Simulation summary

Formula	Symmetry	Case	Theory	Remark	Result
monoclinic AlIn₂AsSb₂	#6	neutral vacant In site (Vac_In) (site 2 of 4), supercell size: 24 atoms, reference: pure elements	r2SCAN+SOC	doubtful: it includes the strain energy of another functional's geometry	formation energy 2.60 eV
orthorhombic GaAg₄Au	#38	neutral vacant Ag site (Vac_Ag) (site 3 of 4), 36-atom host supercell	PBEsol	-	density of states within about 0.4 eV of the Fermi level 0.274 states/eV per atom
Hf2ZrTiSi8	C222	Al substituting for Si (next to 2 Hf, 5 Si, 2 Ti and 1 Zr), 6.25% Al	LDA	-	density of states within about 0.4 eV of the Fermi level 0.397 states/eV per atom
rhombohedral PtMg₄Si₂	#166	substitutional Al impurity at the Pt site (Al_Pt), 1-in-4 replacement	MS-B86bl	-	density of states within about 0.4 eV of the Fermi level 0.279 states/eV per atom